Within r2SCAN+rVV10, C<sub>10</sub>H<sub>9</sub>ClN<sub>2</sub>O [P-1] is found to have a m*<sub>DOS</sub> (electrons) of 3.6 m₀, a conduction band effective density of states N<sub>c</sub> at 300 K of 1.7e+20 cm^-3, an energy separation to the next conduction band of 0.12 eV, a m<sub>h</sub>* of 12 m₀, a density-of-states mass m<sub>d</sub>* for holes of 7.4 m₀ and a 300 K effective density of valence-band states N<sub>V</sub> of 5.1e+20 cm^-3.
Na<sub>2</sub>CaNiF<sub>6</sub> [P2<sub>1</sub>/c] was studied in r2SCAN+U, where its magnetic moment per atom equals 0.20 μ_B/atom.
Within r²SCAN, Sr<sub>2</sub>Ni<sub>3</sub>RhGe<sub>4</sub> [P-4m2] is found to have a calculated band gap E<sub>g</sub> of 0.00 eV.
CuMnWO<sub>6</sub> [P4<sub>2</sub>nm] was studied in r2SCAN+U, where its distance between the nearest manganese and oxygen atoms equals 1.89 angstrom, its distance between the nearest tungsten and oxygen atoms equals 1.91 angstrom and its distance between the nearest copper and oxygen atoms equals 1.98 angstrom.
Within r2SCAN+rVV10, LaMnC [P4/nmm] is found to have a J<sub>s</sub> of 0.39 T and a spin polarization ratio at the Fermi level of -28 %.
Sr<sub>2</sub>Pt<sub>3</sub>Zn [P6<sub>3</sub>/mmc] was studied in r²SCAN, where its 4d-projected local density of states at the Fermi level per eV per strontium atom equals 0.53, its 5d-projected local density of states at the Fermi level per eV per platinum atom equals 0.23 and its 3d-projected local density of states at the Fermi level per eV per zinc atom equals 0.008.
Within r2SCAN+rVV10, AlZrBr7 [Pc] is found to have a cell volume per atom of 35.7 Å^3/atom.
Rh<sub>2</sub>FeGe [P4/mmm] was studied in HSE06, where its calculated band gap E<sub>g</sub> equals 0.00 eV.
La<sub>4</sub>RhInGe<sub>4</sub> [C2/m] was studied in r²SCAN, where its La 5d PDOS per atom integrated over occupied states equals 2.1, its La 5d-band center vs. E<sub>F</sub> (occupied states) equals -2.18 eV, its La 4f PDOS per atom integrated over occupied states equals 0.2, its La 4f-band center vs. E<sub>F</sub> (occupied states) equals -1.56 eV, its Rh 4d PDOS per atom integrated over occupied states equals 8.3 and its Rh 4d-band center vs. E<sub>F</sub> (occupied states) equals -2.46 eV.
Within r²SCAN, Ni<sub>15</sub>AlSi<sub>4</sub> [P4/mmm] is found to have a Fermi-level density of states of 0.54 per eV per atom.
Within r²SCAN, HfTi2Ni9 [P4/mmm] is found to have a R(450 nm) of 66 %, a R(550 nm) of 65 %, a R(633 nm) of 68 % and a R(650 nm) of 67 %.
Within r2SCAN+U, MnV<sub>2</sub>TeO<sub>7</sub> [P-1] is found to have an incompressibility of 67 GPa.
BaIrIn<sub>3</sub> [I4mm] was studied in r²SCAN, where its real permittivity ε′ at 633 nm equals -6.8 and its imaginary part of the dielectric function at 633 nm equals 11.
Within r²SCAN, BaMgZn<sub>2</sub>Si<sub>2</sub> [P-3m1] is found to have a rigidity modulus of 35.7 GPa, a Young's modulus of 89.0 GPa, a Poisson's ratio of 0.25, a crystallographic density D<sub>x</sub> of 4.53 g/cm^3, a bulk modulus under hydrostatic loading of 55.6 GPa and a universal elastic anisotropy index of 1.6.
In<sub>2</sub>SiTe<sub>6</sub> [C2/c] was studied in r2SCAN+rVV10, where its hydrostatic pressure coefficient of the energy gap equals -176 meV/GPa, its calculated change in band gap per unit volumetric strain equals 2.00 eV, its calculated hydrostatic deformation potential of the lowest direct gap (dE/d ln V) equals 0.73 eV and its bulk modulus under hydrostatic loading equals 11.4 GPa.
Within r2SCAN+rVV10, ordered MnTe<sub>0.5</sub>Se<sub>1.5</sub> [Pm] is found to have a 3d-projected local density of states at the Fermi level per eV per manganese atom of 0.21, a 5s-projected local density of states at the Fermi level per eV per tellurium atom of 0.012, a 5p-projected local density of states at the Fermi level per eV per tellurium atom of 0.40 and a 4p-projected local density of states at the Fermi level per eV per selenium atom of 0.37.
Within r²SCAN, SrPd5In7 [Imm2] is found to have a Fermi-level density of states of 0.44 per eV per atom.
CrRu<sub>6</sub>Ga<sub>5</sub> [Immm] was studied in r²SCAN, where its magnetic moment per atom equals 0.08 μ_B/atom.
Within r2SCAN+U, Ba2ZrMoO6 [I4/mmm] is found to have a hydrostatic pressure coefficient of the energy gap of -12.8 meV/GPa, a calculated change in band gap per unit volumetric strain of 2.16 eV, a calculated hydrostatic deformation potential of the lowest direct gap (dE/d ln V) of 1.80 eV, a relative change in magnetic moment per unit volumetric strain, (dM/M)/(dV/V) of 0.37 and a bulk modulus under hydrostatic loading of 169 GPa.
RbAg<sub>2</sub>NbCl<sub>8</sub> [P-1] was studied in r2SCAN+rVV10, where its Rb 4p PDOS per atom integrated over occupied states equals 6.0, its band center ε_4p − E<sub>VBM</sub> of occupied Rb states equals -10.08 eV, its Ag 4d PDOS per atom integrated over occupied states equals 9.9, its band center ε_4d − E<sub>VBM</sub> of occupied Ag states equals -2.41 eV, its Nb 4d PDOS per atom integrated over occupied states equals 3.5 and its Cl 3p PDOS per atom integrated over occupied states equals 5.4.
Na(H<sub>3</sub>PO<sub>4</sub>)(HSO<sub>4</sub>) [P2<sub>1</sub>] was studied in r2SCAN+rVV10, where its elastic tensor component C<sub>46</sub> equals -7.3 GPa.
Within r²SCAN, ordered Ca<sub>3</sub>Ga<sub>0.5</sub>Al<sub>0.5</sub> [I4/mmm] is found to have a mean atoms-in-molecules (AIM) basin volume for Ca of 28.4 Å3, a mean atoms-in-molecules (AIM) basin volume for Ga of 48.2 Å3 and a mean atoms-in-molecules (AIM) basin volume for Al of 51.3 Å3.
Within r²SCAN, MgAg<sub>2</sub>Au<sub>5</sub> [I4/mmm] (remark: metallic, and in good metals electrons carry most of the heat) is found to have a Pugh's ductility index (B/G) of 4.15, a compressional wave velocity of 3.38 km s⁻¹, a transverse wave speed c<sub>T</sub> of 1.44 km s⁻¹, an average sound velocity of 1.63 km s⁻¹, a Θ<sub>D</sub> of 188 K and a minimum lattice thermal conductivity κ<sub>min</sub> of 0.52 W/(m K).
YScPd<sub>4</sub>Al<sub>2</sub> [P-6m2] was studied in r²SCAN, where its dip position in the reflection spectrum equals 530 nm and its R at the reflectance dip equals 32 %.